DFT results

* V2PtNiSi4 (space group Pm): PET-OMat-S (machine-learned potential) Hill shear modulus 77.36 GPa, polycrystalline Young's modulus (Hill) 199.4 GPa
* Cu2InSb (space group P4/mmm): GGA-PBEsol ΔEf 0.2 eV atom⁻¹
* ZrTiSi4 (space group Amm2), at 8 GPa: GGA-PBE DOS within ~0.2 eV of EF 0.217 states/eV per atom
* orthorhombic AlSc2P3 (space group Immm): r2SCAN+rVV10 DOS within ~0.2 eV of EF 0.091 states/eV per atom
* TiNiSi4 (space group F222), at 20 GPa: TPSS DOS within ~0.2 eV of EF 0.527 states/eV per atom
* hexagonal AgAu (space group P-6m2): PET-OMat-S (machine-learned potential) cell volume per atom 18 Å³/atom
* orthorhombic LiSb2 (space group Cmcm), +0.75% (100) biaxial strain: PET-OMat-S (machine-learned potential) ΔE vs. the undeformed cell 0.582 meV per atom, average in-plane stress (σxx + σyy)/2 (tensile > 0) 0.505 GPa
* cubic V2AlO4 (space group Fd-3m): GGA-PBEsol net magnetic moment μ 0.2 μB/atom
* hexagonal SnTlIn2Ti12 (space group P-6m2), ε_[0001] = +2.25%, uniaxial: PET-MAD-S 1.6 (machine-learned potential) cell volume per atom 18 Å³/atom
* tetragonal Cu2AgPd (space group P4/mmm), +1.5% (001) biaxial strain: GGA-PBEsol DOS within ~0.2 eV of EF 0.271 states/eV per atom, average Fermi velocity 8.545 10⁵ m/s, ΔE vs. the undeformed cell 1.502 meV per atom, average in-plane stress (σxx + σyy)/2 (tensile > 0) 1.135 GPa
* HfTiN2 (space group P-6m2): r²SCAN density 9.993 g cm⁻³, average nearest-neighbor distance 2.184 Å, lattice constant a 3.046 Å, cell parameter along the c axis 5.262 Å, average of the 6 shortest interatomic distances from the Ti site 2.172 Å
* TbCuIn (space group P-62m), -2.25% biaxial strain in the (0001) plane: GGA-PBEsol cell volume per atom 20 Å³/atom